First-principles data

compound; symmetry; system; theory; remark; result
tetragonal LaVO4; I41/amd; Na substituting for V, 1 in 6; r²SCAN+rVV10; -; substitution energy E_sub 9.90 eV
Pt3Sn4; R-3m, No. 166; neutral Sn-site vacancy (V_Sn) (7-fold site), 28-atom cell; MS1; -; D(E) averaged from about 0.4 eV below to about 0.4 eV above EF 0.340 states/eV per atom
Cr4AlTe8; F-43m; (001) surface, 5.5 Å film; MACE-MPA-0 (machine-learned potential); -; surface formation energy 0.20 J/m²
In3Al3P2As4; C222, No. 21; neutral antisite Al on the In sublattice (Al_In) (next to 2 As and 2 P), 24-atom cell, from the pure elements; LAK; doubtful: it includes the strain energy of another functional's geometry; formation energy -0.44 eV
MnCuGa(10-10) surface; P63/mmc, No. 194; 10.6 Å film; HSE06 hybrid DFT; -; "D(E) averaged from about 0.2 eV below to about 0.2 eV above EF 0.314 states/eV per atom; spin polarisation in the vicinity of the Fermi level -26.44 %; largest local magnetic moment (spin contribution) 4.250 μB"
TaNiAl2(110) surface; P4/mmm, No. 123; 8.0 Å film; vdW-DF-C09; doubtful: it includes the strain energy of another functional's geometry; surface formation energy 2.32 J/m²
Si; P21/m; (110) surface, 9.7 Å film, hydrogen-capped; r2SCAN meta-GGA; -; excess energy per unit surface area vs. the bulk and free H2 molecules 0.079 J/m²
K3ScTa2O9; P-3m1, No. 164; -; HSE06 hybrid DFT; -; heat of formation -2.41 eV atom⁻¹
ordered MgSn0.5Si0.5P2(100) surface; I-4, No. 82; 8.7 Å film; HSE06 hybrid DFT; -; "average nearest-neighbor distance 2.350 Å; vertical distance between the film's topmost and bottommost nuclei 8.610 Å; shortest interatomic distance d_min 2.236 Å"
ScZr4N5; I4/m; (110) surface, 10.1 Å film; r²SCAN+SOC; doubtful: it includes the strain energy of another functional's geometry; surface formation energy 2.39 J/m²
RbLiMoO4; Cc, No. 9; Cd replacing Li (Cd_Li), 1 in 4; r2SCAN meta-GGA; -; "M_tot per cell 1 μB; largest local magnetic moment (spin contribution) 0.158 μB"
SrH4N2; I41/amd; (110) surface, 5.8 Å film; DFT-LDA; -; IP 4.11 eV
NaMo6Se8; R-3, No. 148; S replacing Se (S_Se) (next to 4 Mo), 1 in 16; HSEsol; -; D(E) averaged from about 0.4 eV below to about 0.4 eV above EF 0.348 states/eV per atom
CrPd3Au2; P2/m, No. 10; Ag replacing Pd (Ag_Pd) (next to 6 Au, 2 Cr and 4 Pd), 1 in 12; GGA-PBEsol; -; "D(E) averaged from about 0.4 eV below to about 0.4 eV above EF 0.828 states/eV per atom; M_tot per cell 0.000 μB; largest local magnetic moment (spin contribution) 3.258 μB"
Ta5Ti3C8; C222, No. 21; neutral C-site vacancy (V_C) (site 3 of 3), 32-atom cell; r²SCAN+SOC; -; D(E) averaged from about 0.4 eV below to about 0.4 eV above EF 0.289 states/eV per atom
W3Ru3Pt2; Pmmm, No. 47; neutral antisite Pt on the W sublattice (Pt_W) (next to 4 Pt, 4 Ru and 4 W), 32-atom cell, from the pure elements; PET-OMat-S (machine-learned potential); -; formation energy -0.09 eV